Q: What does B3LYP-D4/C-PCM with no outer waters give for [FeCl₂(H₂O)₄] in water (OC-6 geometry, quintet)?
A: The min. bond length (Fe-Cl) is 2.380 Å, the longest Fe–Cl bond length is 2.442 Å, the shortest Fe–OH2 bond length is 2.230 Å and the greatest iron–oxygen bond length to an aqua ligand is 2.239 Å.